[r2SCAN] rutile GeO₂:Si (P42/mnm) with Si_Ge on 4.17% of Ge sites, 1.5×10²¹ cm⁻³, periodic array of neutral dopants, at the undoped r2SCAN lattice, no spin-orbit coupling (remark: not checked against measurements): band velocity relative to the undoped band's (corrected for the array's band folding, conduction band, at the level that one electron per dopant would reach) = 0.99, spectral weight kept by the unfolded band (conduction band, at the level that one electron per dopant would reach) = 99 %, share of the band on Si (conduction band, at the level that one electron per dopant would reach) = 0.7 %, share of the band on the replaced atom before doping (conduction band, at the level that one electron per dopant would reach) = 2.3 %
[r2SCAN+rVV10] carbon adatom on silver (110): distance to the nearest Ag atom (at the easiest hop's saddle) = 2.12 Å, height above the clean surface's outermost atom (at the easiest hop's saddle) = 0.42 Å, Bader charge (at the easiest hop's saddle) = -0.63 e, magnitude of its Hirshfeld spin moment (at the easiest hop's saddle) = 0.00 μB
[G0W0@ωB97X-D3(BJ)//ωB97X-D3(BJ)] gaseous GeH2(PH3), name: dihydrido(phosphine)germanium (remark: not checked against measurements): binding energy of occupied level 6 (counted from the highest, with levels of like energy grouped) = 22.3 eV
[r2SCAN] BN (space group F4̄3m, #216), Hᵢ, net spin 1 μB at charge 0 and 0 μB at charge -1, in a metastable form at charge 0 (remark: from an extrapolated curve; such barriers missed their lab check, and real ones can be far lower): classical capture barrier from the configuration-coordinate curves (hole capture at charge -1) = 0.78 eV
[r2SCAN molecular dynamics] surface obtained by adding 6.8 HF units per nm² to clean Si(100) with p(2×2) dimer buckling, recoil ejection of F from the surface, kick along the outward normal to the F atom, which has 1 F-Si bond to the surface and is outermost, 1.18 nm² cell at 0 K, one trajectory after a recoil of 7.334 eV: angle of its flight from the normal (as the F3Si comes clear) = 10 degrees, kinetic energy of its lateral motion (as the F3Si comes clear) = 0.01 eV, kinetic energy of its rotation and vibration (as the F3Si comes clear) = 2.91 eV, kinetic energy of the slab (as the F3Si comes clear) = 0.18 eV, largest displacement in the slab (as the F3Si comes clear) = 0.14 Å
[r2SCAN ΔSCF] cubic Y₂O₃ (space group Ia3̄, #206), Zr_Y–V_O pair, charge -1, on the Y site with 6 O at 2.25 to 2.33 Å, atom: O with 3 Y at 2.25 to 2.28 Å and 1 Zr at 2.39 Å, 2.4 Å from the defect (remark: such values missed their lab check; the ground state's spin is unsure): core-level O 1s binding-energy shift (relative to the perfect crystal) = -0.37 eV, initial-state part of the O 1s shift (relative to the perfect crystal) = -0.15 eV, final-state (screening) part of the O 1s shift (relative to the perfect crystal) = -0.22 eV
[PBEsol ΔSCF on r2SCAN+rVV10 geometries] hydroxyl-covered monoclinic ZrO₂(1̄11) with a bridging OH density of 4.5 × 10¹⁴ cm⁻², surface O atom (bonded to 3 Zr, and to Hf of the adsorbate; 1.0 Å below the adsorbate-free surface's top heavy atom) beside the adsorbed product of the step O-Hf(NMe2)3* + H2O → O-Hf(NMe2)2(OH)* + HNMe2 (earlier: Hf(NMe2)4 binds at O-H and loses NMe2 as HNMe2), coverage 0.75 per nm² (remark: its lab check passed, but had no case like this; the product may have lower forms): core-level O 1s binding energy (from the vacuum level of the adsorbate-free surface, calibrated to one measured line) = 534.80 eV, core-level O 1s binding-energy shift (relative to the substrate's own line) = -0.03 eV
[PBEsol on HSE06 geometries] monoclinic HfO₂, Pb_Hf, charge +1, spin 1/2, about C1 symmetry, nucleus: O with 3 Hf at 2.04 to 2.16 Å, 2.66 Å from the atom with the most spin (remark: the sign means little, as η is near 1): quadrupole coupling eQVzz/h of ¹⁷O = 1.08 MHz
[r2SCAN on HSE06 geometries] bixbyite In2O3 (space group Ia-3), Zr on In's site next to interstitial F, charge +1, spin 1/2, on the In site with 6 O at a mean 2.19 Å, about C1 symmetry, nucleus: In with 6 O at 2.11 to 2.33 Å, 2.33 Å from the atom with the most spin (remark: a lower, rearranged state exists): quadrupole coupling eQVzz/h of ¹¹⁵In = 136 MHz, net spin on the atom (in its Voronoi cell) = -0.003 electrons
[rev-vdW-DF2] splitting of adsorbed Al(CH3)2Cp into adsorbed Al(CH₃)₂ and adsorbed cyclopentadienyl on Al/Ru-terminated RuAl(110) (remark: this method missed its lab check; further bonds break past the saddle): energy of the transition state relative to the gas-phase reactant = -2.61 eV
[a mean-field microkinetic model on rev-vdW-DF2 (worse than guessing on published processes)] thermal ALD of CuAl on Al/Cu-terminated η2-CuAl(001) (axes b < c < a) from Cu(P(CH3)3)Cp, then Al(CH3)3, then H2, doses: 10 Pa for 2 s then 100 Pa for 10 s then 100 Pa for 10 s, with 5 s purges (remark: this model missed its lab check; the precursor already loosens a ligand as it lands; the model has no sink for the precursor's carbon, so any that stays limits growth; saturation is unsure, as dense layers rebuild the surface; self-limited growth, off the film's composition, with solid C favoured; the amount may depend on the film's assumed reach): net Al growth per cycle (300 °C) = 0.95 atoms/nm², net Cu growth per cycle (300 °C) = 3.9 atoms/nm²
[transition-state theory with Eckart tunneling on r2SCAN-D4//ωB97X-D3(BJ)] the gas-phase protolysis GaH2(CH3) + H2 → GaH3 + CH4 (remark: the same calculation in ωB97M-V missed its lab check on rates): log10 of the rate constant in cm³ molecule⁻¹ s⁻¹ (100 °C, high-pressure limit) = -27.1, log10 of the rate constant in cm³ molecule⁻¹ s⁻¹ (200 °C, high-pressure limit) = -24.2, log10 of the rate constant in cm³ molecule⁻¹ s⁻¹ (300 °C, high-pressure limit) = -22.1, log10 of the rate constant in cm³ molecule⁻¹ s⁻¹ (400 °C, high-pressure limit) = -20.7
[binary-encounter-Bethe (BEB) theory on G0W0 levels//ωB97X-D3(BJ)] gaseous InCl2(NC4H8), name: dichloro(pyrrolidino)indium (remark: not checked against measurements): total electron-impact ionization cross section at 10 eV = 0.176 Å², total electron-impact ionization cross section at 12 eV = 0.632 Å², total electron-impact ionization cross section at 15 eV = 3.49 Å², total electron-impact ionization cross section at 20 eV = 8.80 Å², total electron-impact ionization cross section at 30 eV = 16.3 Å², total electron-impact ionization cross section at 50 eV = 22.5 Å²
[PBEsol on r2SCAN+rVV10 geometries] free-standing Hf₀.₅Zr₀.₅O₂ slab (parent phase: tetragonal P42/nmc, orientation: (101), cation layers: 6), indexed on a 3.6 × 3.6 × 5.2 Å cell, Hf and Zr in alternate planes, bare, doped with 1 Y for Hf and 1 interstitial H per 45 Å² cell, dopants in the outermost cation layer (remark: not checked against measurements): solution energy (taking up bixbyite Y2O3 and H2O and giving off monoclinic HfO2) = -1.821 eV per Y, change on doping in the vacuum-level step (face near the dopants minus far face) = -1.29 eV
[r2SCAN] heavily germanium-doped GaSb (F-43m, 1.1×10²¹ dopant atoms/cm³ on 6.25% of the gallium sites), periodic array of neutral dopants, at the undoped r2SCAN+rVV10 lattice (remark: rough, as the carriers share unlike valleys): mean linear lattice strain if the cell were freed = 0.294 %, linear lattice strain per dopant density = 2.68 Å³
[r2SCAN+rVV10//rev-vdW-DF2] reaction Si₂H₆* + Br* → SiH₃SiH₂* + HBr* on Si-terminated Mo₃Si(110) precovered with 7.4 Br per nm², 1.35 nm² cell (remark: the same calculation in rev-vdW-DF2 missed its lab check on clean surfaces' barriers; the layer rearranges into a higher form than its reference, and a lower one may exist; the barrier may be too low, as DFT didn't follow the whole path; it binds differently on the clean surface): energy of the transition state less that on the clean surface, both relative to the gas = 3.04 eV
[r2SCAN with HSE06 band edges] MgZn₇Se₈ (space group F4̄3m, #216), Li_Mg, an ordered alloy (remark: this method missed its lab check): highest stable charge = 0.00 e, lowest stable charge = -1 e
[HSE06 on r2SCAN+rVV10 geometries] rock salt-type GaN:Cr (16.7% of cations), stress-free, one quasi-random Ga40Cr8N48 cell (remark: not checked against measurements; an electronic state is unsure): highest filled level relative to the wurtzite phase's (aligned at the anions) = -1.50 eV, lowest empty level relative to the wurtzite phase's (aligned at the anions) = -0.49 eV
[HSE06 on r2SCAN geometries] InGaZnO₄ (space group R3m) doped with 1.4×10²¹ cm⁻³ As on 11.1% of the Zn sites, crystal with Ga and Zn in separate layers, periodic array of neutral dopants, at the undoped r2SCAN lattice, site symmetry 1, no spin-orbit coupling (remark: not checked against measurements; another form is close in energy, and other methods may prefer it): Fermi level above the conduction band edge = 1.162 eV
[PBEsol ΔSCF on r2SCAN+rVV10 geometries] bare Pt(111), Cl atom (in Cl3Si; bonded to Si, and to Pt of the surface) of reacted SiHCl3 (split into Cl3Si (on Pt) and H (on Pt)), coverage 0.94 per nm² (remark: its lab check passed, but had no case like this; other products may be lower): core-level Cl 2p3/2 binding energy (from the Fermi level, calibrated to one measured line) = 198.66 eV
[HSE06] β-Ga₂O₃ (space group C2/m, #12), Li_Ga–Hᵢ pair, on the Ga site with 4 O neighbours at a mean 1.84 Å, net spin 2 μB at charge +1 and 1 μB at charge 0 (remark: the carrier changes its orbital on the way; from an extrapolated curve; such barriers missed their lab check, and real ones can be far lower): classical capture barrier from the configuration-coordinate curves (electron capture at charge +1) = 0.60 eV
[RPBE//rev-vdW-DF2] surface reaction MoOCl₄_ads → MoOCl₃_ads + Cl_ads on Mo(110) with 10.7 × 10¹⁴ cm⁻² of preadsorbed O, 1.12 nm² cell (remark: this method puts whole depositions too far uphill; the layer rearranges into a higher form than its reference, and a lower one may exist; a pose with a barely broken bond is lower; an adsorbed state may be short-lived; it may split as it lands; a ligand has nearly left the adsorbed molecule; the layer has a lower arrangement that the search missed): reaction energy (each species adsorbed separately) = -1.37 eV
[LAK on r2SCAN geometries] amorphous mixed oxide of indium, gallium and zinc in the atomic proportions 2:1:3, In atom (bonded to 5 O at 2.04 to 2.30 Å), defect-free, quenched sample 7 (remark: such values missed their lab check, which had only other elements; a learned potential made the glass): quadrupole coupling C_Q of ¹¹⁵In = 394 MHz
[ωB97M-V/SMD//B3LYP-D4] In-P bond breaking by HF(aq) in InP modeled as an In(OH)₂(H₂O)-PH₂ cluster, 4 further explicit waters, etchant at 1 mol/L, a path on which the metal first binds the new group (remark: this method missed its lab check; the change with temperature is unreliable; the metal has fewer neighbors than in many solids, so may react far more easily than its film; the metal may hold too few waters; ωB97M-V's barriers on metals are below measured ones): Gibbs energy barrier at 80 °C (largest rise from the reactants or any minimum reached first, even off the path) = 83.7 kJ/mol, log10 of the Eyring rate per bond in s⁻¹ (80 °C, 1 mol/L of etchant) = 0.5